According to HSE06+D3(BJ), In3GaSe3S (Cm, No. 8) (under 4 GPa) has a lowest zone-center optical phonon frequency (negative if imaginary) of 45.25 cm^-1.
At the Stillinger-Weber (force field) level, Cd3Hg2S3Se2 (R3m, No. 160) shows a lowest zone-center optical phonon frequency (negative if imaginary) of 34.91 cm^-1.
According to HSE06, GaInPSb (I212121) has a lowest zone-center optical phonon frequency (negative if imaginary) of 62.63 cm^-1.
At the r2SCAN level, Ba2LaSbO6 (C2/m, No. 12) (at the lattice parameters of Ba2LaBiO6) shows a lowest zone-center optical phonon frequency (negative if imaginary) of 33.31 cm^-1, a mean electronic dielectric constant ε_∞ of 4.009 and a mean long-wavelength refractive index of 2.002.
According to MACE-MPA-0 (machine-learned potential), Ta2W3Ge (R-3m, No. 166) has a lowest zone-center optical phonon frequency (negative if imaginary) of 62.48 cm^-1.
At the GFN1-xTB (tight binding) level, Ga3AlSbAs3 (Pm, No. 6) shows a lowest zone-center optical phonon frequency (negative if imaginary) of 21.60 cm^-1.
At the HSE06 level, Mg5S4Te (I-4m2, No. 119) (+2.25% (001) biaxial strain) shows a lowest zone-center optical phonon frequency (negative if imaginary) of 57.03 cm^-1.
According to Stillinger-Weber (force field), Hg4SSe3 (P3m1, No. 156) has a lowest zone-center optical phonon frequency (negative if imaginary) of 32.07 cm^-1.